We ran r2SCAN with HSE06 band edges on the point defect Al_{Si} in Cu2ZnSiSe2S2 [No. 5] (optimal growth conditions for forming the defect) and found that its formation energy with Fermi level at valence band top (charge 0) is 1.07 eV and its formation energy with Fermi level at valence band top (charge -1) is 1.19 eV.
When the point defect Al_{Zn} in ZnSO4 [No. 62] (optimal growth conditions for forming the defect) is calculated with r2SCAN with HSE06 band edges (remark: further charges may be stable; By its imaginary polar vibration the perfect crystal would distort at 0 K, and these numbers are for the undistorted form), the formation energy with Fermi level in mid gap is 0.72 eV.
When the (11-20) surface plane of ZnTiN2 [No. 156] (ZnTiN2 termination above ZnTiN2) is calculated with r²SCAN, the surface energy is 1.52 J/m2.
We ran r²SCAN on a random substitutional alloy of Nb2Ga0.75Sn0.25C [No. 194] and found that its mean nearest neighbour distances (Nb–Ga) is 2.86 Å, its mean nearest neighbour distances (Nb–Sn) is 2.89 Å, its mean nearest neighbour distances (Ga–Ga) is 3.13 Å, its mean nearest neighbour distances (Ga–Sn) is 3.19 Å and its mean nearest neighbour distances (Sn–Sn) is 3.24 Å.